Computed values

SevenNet-0 (machine-learned potential) run on Sr2HfZrO6 in Fm-3m (remark: without LO-TO splitting) finished: top zone-centre optical mode = 835 cm^-1
GFN1-xTB (tight binding) run on Al2PAs in R3m finished: average volume per atom = 21.5 Å^3/atom
PET-MAD-S 1.6 (machine-learned potential) run on Cu3Se2 in Cmm2, -3.6% biaxial strain in the (001) plane, other dimensions held finished: E(ε) − E(0) = 25.03 meV/atom, mean in-plane stress (negative in compression) = -6.970 GPa
DFT (PBEsol) run on YLuSi2O7 in C2 finished: calculated bandgap energy = 4.72 eV
MACE-MPA-0 (machine-learned potential) run on HfW4C5 in P-6m2 finished: C44 = 143.5 GPa
PBE+D3(BJ) run on Mg3SSeTe in P3m1 finished: mh* (harmonic average over directions) = 0.505 m_e
LAK run on Heusler MnCo2Si in Fm-3m finished: density of electronic states g(E) within roughly 0.2 eV on either side of the Fermi level = 0.259 states/eV per atom, average band velocity magnitude at EF = 6.258 10⁵ m/s, electron spin polarization in an energy window around EF = 93.33 %, largest local spin magnetic moment μ_spin = 3.191 Bohr magnetons [experimental value: ordered moment = 3.57 μB (Heusler, for Mn)]
DFT (LDA) run on Rb4Ca3CdCl12 in Im-3m, +1.5% uniaxial strain along [001], other dimensions held (remark: doubtful) finished: mh* (harmonic average over directions) = 1.507 m_e